Calculated properties

Crystal, Symmetry, Functional, Remark, Result
dicobalt phosphide, "Fm-3m, no. 225", r²SCAN, -, incompressibility 244 GPa
intermetallic SrMg5, "P6/mmm, no. 191", HSE, without LO-TO splitting, highest Γ-point phonon frequency 278 cm⁻¹